First-principles data

| Crystal | Space group | System | experiment | Method | Surface energy σ [J m-2] |
|---|---|---|---|---|---|
| rhombohedral CrAlF6 | R-3 | (0001)-oriented surface, top layer half a plane of Cr, then 3 F | - | r2SCAN+U | 1.26 |
| rhombohedral AgNO3 | R3c | (11-20)-oriented surface, top layer O, then O and O | - | r2SCAN | 0.33 |
| tetragonal GaZr2 | I4/mcm | (100)-oriented surface, top layer Zr, then Ga | - | r2SCAN | 2.15 |
| hexagonal Pt2NdB | P6_222 | (10-11)-oriented surface, top layer half a plane of Nd, then NdPt | - | r2SCAN | 1.62 |
| monoclinic Au3F8 | P2_1/c | (010)-oriented surface, top layer F, then Au | - | r2SCAN+rVV10 | 0.48 |
| KSn2Cl5 | I4/mcm | (001) surface, ending in half a plane of Sn2Cl over 2 Cl | - | r2SCAN+rVV10 | 0.30 |
| HgCdTeSe | R3m | (11-20) surface, ending in HgCdTeSe over HgCdTeSe | - | r2SCAN+rVV10 | 0.32 |
| natrochalcite-type Mo2Co2NaO10H3 | - | (001)-oriented surface, top layer O, then half a plane of Na and Mo | - | r2SCAN+U | 0.37 |
| monoclinic PtCu2Y2Ba3O10 | C2/m | (100)-oriented surface, top layer YO2, then O | - | r2SCAN | 1.22 |
| tetragonal Sc2Ba3O6 | I4/mmm | (101)-oriented surface, top layer ScO, then O | - | r2SCAN | 0.80 |
| A15 SnMo3 | - | (100)-oriented surface, top layer half a plane of Mo, then Mo2Sn | - | r2SCAN | 2.09 |
| Na2Ti2Sb2O | I4/mmm | (103) surface, ending in half a plane of Ti over Na | - | r2SCAN | 0.81 |
| face-centered cubic Co | - | (111)-oriented surface, top layer Co, then Co | Co (Fm-3m): mean surface energy 2.282 J/m² (high temperature, near melting point) | r2SCAN | 2.41 |
| MgS2O7 | P-1 | (01-1) surface, ending in O over S and O | - | r2SCAN | 0.28 |
| monoclinic Ga4MgO7 | C2/c | (31-1)-oriented surface, top layer 2 O, then Ga2O | - | r2SCAN | 1.09 |
| monoclinic Zr7P4 | C2/m | (010)-oriented surface, top layer Zr7P4, then Zr7P4 | - | r2SCAN | 1.99 |
| calcium ferrite-type Al2MgO4 | - | (201)-oriented surface, top layer Al, then O | Al2MgO4 (spinel, Fd-3m): mean surface energy 1.8 J/m² (surface enthalpy, derived indirectly, oxide melt solution calorimetry) | r2SCAN | 1.56 |
| orthorhombic Ru2HoSiC | Cmcm | (001)-oriented surface, top layer half a plane of HoSi, then Ru | - | r2SCAN | 2.28 |
| orthorhombic BiAgLa2S5 | Pnma | (001)-oriented surface, top layer Ag, then S | - | r2SCAN | 0.60 |
| rorisite (CaClF) | - | (103)-oriented surface, top layer CaCl, then F | - | r2SCAN | 0.47 |
| trigonal Ga2Ru3Hf | P-3m1 | (11-20)-oriented surface, top layer Ga2Ru3Hf, then Ga2Ru3Hf | - | r2SCAN | 2.18 |
| MgPdSi | P21/c | (100) surface, ending in Pd over MgSi | - | r2SCAN | 1.18 |
| chalcopyrite ZnSiSb2 | - | (110)-oriented surface, top layer ZnSiSb2, then ZnSiSb2 | - | r2SCAN+rVV10 | 0.76 |
| chalcopyrite AlCuSe2 | - | (110)-oriented surface, top layer AlCuSe2, then AlCuSe2 | - | r2SCAN | 0.47 |
| orthorhombic Sc4SiS2 | Cmcm | (100)-oriented surface, top layer Sc4SiS2, then Sc4SiS2 | - | r2SCAN | 1.59 |
| CaAl12O19 | P63/mmc | (10-12) surface, ending in half a plane of Al over AlO | - | r2SCAN | 2.44 |
| Sr2CoOsO6 | I4/m | (101) surface, ending in half a plane of Co over O | - | r2SCAN | 1.12 |
| rocksalt ScN | Fm-3m | (210)-oriented surface, top layer ScN, then ScN | - | r2SCAN | 2.12 |
| tetragonal CuCs2F6 | I4/mmm | (101)-oriented surface, top layer Cs, then 3 F | - | r2SCAN | 0.12 |
| BaZn2V2O8 | P-3 | (0001) surface, ending in O over Zn | - | r2SCAN | 0.76 |
| triclinic CrMn2O5 | P-1 | (-322)-oriented surface, top layer CrMn2O5, then CrMn2O5 | - | r2SCAN | 1.74 |
| EuGe2-type CaSi2 | - | (0001)-oriented surface, top layer half a plane of Ca, then Si | - | r2SCAN | 1.03 |